Hf0.5Zr0.5O2/SiO2 on Si(001), O vacancy (charge 0; 0.1 Å into the amorphous SiO2 from the SiO2/Hf0.5Zr0.5O2 interface nearest the channel's lower face; nearest its centre are Hf at 1.9 Å, Zr at 2.0 Å and O at 2.3 Å) in a stack by PBEsol on HSE06 geometries (remark: atoms' shifts narrowly missed their lab check; one small model of the interface) -> defect-induced initial-state Si 2p core-level shift for one atom 3.7 Å from the defect center 0.05 eV, defect-induced initial-state Hf 4f core-level shift for one atom 3.8 Å from the defect center 0.03 eV, defect-induced initial-state O 1s core-level shift for one atom 3.8 Å from the defect center -0.21 eV